Simulation summary

Q: What does harmonic transition-state theory on RPBE//rev-vdW-DF2 give for surface decomposition of CH3N* to CH3* + N* on the Si termination of tetragonal-phase MoSi2(112)?
A: The log10 of the forward rate constant in s⁻¹ (200 °C) is -5.2, the log10 of the forward rate constant in s⁻¹ (300 °C) is -1.8 and the log10 of the forward rate constant in s⁻¹ (400 °C) is 0.6.

Task: estimate the harmonic transition-state theory on RPBE//rev-vdW-DF2 result for the reaction Ta(CH3O)2(NH)* → Ta(CH3O)(NH)* + CH3O* on N-terminated ε-TaN(10-11) (remark: an earlier saddle may be higher).
Answer: log10 of the forward rate constant in s⁻¹ (200 °C) 0.6, log10 of the forward rate constant in s⁻¹ (300 °C) 2.9, log10 of the forward rate constant in s⁻¹ (400 °C) 4.4 and log10 of the backward rate constant in s⁻¹ (300 °C, per site at unit coverages) 2.7